Computed values

HSE06 predicts that the (001) surface of tetragonal CoPt [I4<sub>1</sub>/amd, No. 141] (slab thickness = 9.4 Å) (remark: doubtful: the cells may be in different spin or electronic states, so their differences needn't come from the stated change) has a magnetic moment of 1.28 μ_B/atom.

r²SCAN+rVV10 gives orthorhombic FeCo<sub>4</sub>Pd<sub>6</sub>Cu [Pmm2, No. 25] a magnetic moment of 1.12 μ_B/atom.

TASK predicts that the (001) surface of orthorhombic Gd<sub>2</sub>ZrO<sub>5</sub> [Cmcm, No. 63] (slab thickness = 16.3 Å) has a magnetic moment of 1.75 μ_B/atom.

HSE06 predicts that the (001) surface of ScMnGe [P4/nmm] (20.2 Å film) has a magnetic moment of 1.26 μ_B/atom.

r²SCAN gives the (11-20) surface of rhombohedral LiCrSe<sub>2</sub> [R-3m, No. 166] (slab thickness = 14.6 Å) a magnetic moment of 0.75 μ_B/atom.

PBEsol predicts that the (110) surface of Zr5Fe4Co [P4/mmm] (6.6 Å film) has a magnetic moment of 0.24 μ_B/atom.

PBEsol+SOC predicts that the (111) surface of AuCu3-type UAl<sub>3</sub> (slab thickness = 12.2 Å) (remark: not the ground state; doubtful) has a magnetic moment of 0.41 μ_B/atom.

PBEsol predicts that the (10-11) surface of mu-phase Ta<sub>7</sub>Fe<sub>6</sub> (slab thickness = 12.5 Å) has a magnetic moment of 0.59 μ_B/atom.

BEEF-vdW gives orthorhombic Ti<sub>6</sub>MoCo<sub>5</sub> [Immm, No. 71] a magnetic moment of 0.22 μ_B/atom.

r²SCAN predicts that monoclinic TiRh<sub>2</sub>Co [C2/m, No. 12] has a magnetic moment of 0.60 μ_B/atom.

r²SCAN predicts that the (010) surface of SrIrCuO5 [C2/c] (9.4 Å film) has a magnetic moment of 0.13 μ_B/atom.

r²SCAN gives Cs2KMoBr6 [Fm-3m] a magnetic moment of 0.30 μ_B/atom.

HISS gives the (100) surface of tetragonal FePt<sub>2</sub>Ni [I-4m2, No. 119] (slab thickness = 5.6 Å) a magnetic moment of 1.27 μ_B/atom.

vdW-DF-cx gives the (110) surface of full-Heusler TiMn<sub>2</sub>Ge (slab thickness = 8.2 Å) (remark: doubtful) a magnetic moment of 0.69 μ_B/atom.

r²SCAN+rVV10 gives monoclinic MnGeS<sub>4</sub> [C2/m, No. 12] a magnetic moment of 0.49 μ_B/atom.

HSE03 gives the (110) surface of Mn3Pt2Ni5 [Pmmm] (6.3 Å film) a magnetic moment of 1.80 μ_B/atom.